- 3R-CuO2Sc, Au substitutional on Cu, dopant: Au, 25%: HSE06 hybrid DFT a-axis lattice constant 3.228 Å, c lattice constant 17.36 Å, average distance from the impurity site to the 2 nearest atoms 1.971 Å, lattice volume change on a per-atom basis 2.136 %
- Mn2AuN (R-3m), (11-20) surface, 8.6 Å film: HSE06 hybrid DFT computed electronic band gap 0.00 eV
- ordered Sn0.5Ge0.1Si0.4 (Cm), neutral Ge self-interstitial, 30 atoms/cell: r2SCAN meta-GGA largest host-atom relaxation distance 0.134 Å
- Ga2PdSc4Zn (R-3m): GGA-PBEsol volume per atom 18.0 Å3/atom
- CuPdSc2 (P4/mmm): HSE06 hybrid DFT computed electronic band gap 0.00 eV
- InAlAsSb (R3m): GGA-PBEsol volume per atom 28.6 Å3/atom
- VCl3 (C2/m), sheet, 2 layers: rVV10 cleavage energy 0.28 J m-2
- MgS3Sr2 (P-3m1), neutral Mg vacancy, 24 atoms/cell: WC (remark: doubtful: the moment doesn't fit the electron count, so bands are partly filled on this k-mesh) net magnetic moment of the simulation cell (spin only) 1.014 Bohr magnetons, maximum local spin moment 0.081 Bohr magnetons